BEEF-vdW run on ordered InP₀.₈Sb₀.₂ (I4̄m2) finished: cell volume per atom = 29 Å^3/atom
r2SCAN run on Ba₃GeO₅ (P4̄3m) finished: orientationally averaged electronic relative permittivity εr,∞ = 3.428, static refractive index n(0) averaged over directions = 1.851, ne − no = 0.000 [expt.: Ba3GeO5 (tetragonal): refractive index 1.9 (at 589 nm, least principal value)]
mTASK run on BiAlS₃ (P2₁/m) finished: effective mass of electrons = 0.39 m_0
PBEsol run on InB₄NAs₄ (R3m), (101̄0)-plane biaxial strain: -1.2% finished: cell volume per atom = 14 Å^3/atom